Computed values

DFT (r2SCAN) predicts that Ca_Hf-C_O in monoclinic HfO2 (lowest-energy configuration for each charge state) (remark: not checked against measurements) has a relaxation volume ΔV_rel of the 0 charge state of 11.3 Å^3.
r2SCAN+rVV10 gives the reaction O-H* + Ti(OtBu)4 → O-Ti(OtBu)3* + tBuOH (first ligand exchange) on (101) face of α-cristobalite (SiO2) bearing 4.9 single silanols (≡Si–OH) per square nanometre (1.63 nm² supercell) a slab HOMO energy vs. vacuum after reaction (any gas-phase product removed) of -6.69 eV, a lowest unoccupied energy level of the product slab with respect to vacuum, without any gaseous by-product of -2.01 eV and an outward dipole moment change Δμ per cell after the reaction step, relative to the surface before it, excluding any gas-phase product of 0.64 e Å.